crystal & symmetry & case & method & remark & result \\
\hline
CsSrBi & P4/nmm & In substituting for Sr, 1 in 8 & SOGGA11 & - & computed gap between filled and empty levels 0.000 eV \\
orthorhombic NiTiSc & Pnma & - & r2SCAN & - & density of states within about 0.4 eV of the Fermi level 0.725 states/eV per atom \\
rhombohedral AlTi$_{3}$C & R$\bar{3}$m & substitutional Nb impurity at the Al site (Nb$_{\mathrm{Al}}$), 1/7 substitution & r2SCAN & - & lattice constant a 5.910 Å; lattice constant c 7.245 Å; mean distance from the doped site to its 12 nearest neighbours 2.951 Å; change in volume per atom 0.964 % \\
rhombohedral PdBa$_{2}$Se & R$\bar{3}$m & - & SevenNet-l3i5 (machine-learned potential) & - & bulk modulus 28 GPa \\
SnHf$_{2}$S$_{5}$Se & - & freestanding sheet & r2SCAN & - & electron affinity 5.46 eV \\
hexagonal Zn$_{4}$YMg & P6/mmm & - & r2SCAN & - & lattice constant a 4.318 Å; lattice constant c 6.750 Å \\
Sr2Sc4SO7 & C2/m & - & MACE-MPA-0 (machine-learned potential) & - & bulk modulus 116 GPa \\
trigonal Cd$_{2}$MgS$_{2}$Te & P3m1 & substitutional As impurity at the S site (As$_{\mathrm{S}}$) (next to 1 Cd and 3 Mg), 1/18 substitution & r2SCAN & - & lattice constant a 4.247 Å; lattice constant c 10.64 Å; mean distance from the doped site to its 4 nearest neighbours 2.542 Å; change in volume per atom 0.211 % \\
tetragonal Ga$_{2}$S$_{5}$ & I4/m & - & HLE17 & - & mean electron effective mass 0.45 m_e \\
FeCoPt4Ni4 & P4mm & (110) surface, 3.8 Å film & HSE06 & doubtful: it includes the strain energy of another functional's geometry & surface energy 1.95 J/m2 \\
Sr2Pb4Te3Se3 & C2/m & - & vdW-DF3-opt2 & - & computed band gap 0.78 eV \\
monoclinic Ni$_{4}$PtPd$_{3}$Fe$_{4}$Co$_{4}$ & C2/m & - & r2SCAN & - & net magnetic moment 1.53 μB/atom \\